First-principles data

Formula & Case & Theory & Remark & Distance from Si to its nearest bonded Ge neighbour [Å] & Largest bonded Si–Ge distance [Å] & Si–C bond length to the adsorbate [Å] \\
\hline
Si$_{0.5}$Ge$_{0.5}$(100)-p(2×2) (clean, asymmetric-dimer model) & surface Si atom (bonded to 3 Ge, and to C of the adsorbate; 0.4 Å below the adsorbate-free surface's top heavy atom) beside reacted AlMe3 (split into C2H6Al (on Ge and Si) and CH3 (on Si)), adsorbed at an areal density of 0.82/nm² & r2SCAN+rVV10 & one random arrangement of the alloy; other products may be lower & 2.39 & 2.44 & 1.88 \\